When Mo2Ti (I4/mmm, tetragonal) is calculated with r2SCAN+D4, the V/N is 15.6 Å³/atom.